Calculated properties

IrCu5 (space group C2/m, no. 12) by r2SCAN -> first-neighbor distance r(Cu–Cu) 2.51 Å, first-neighbor distance r(Ir–Ir) 2.59 Å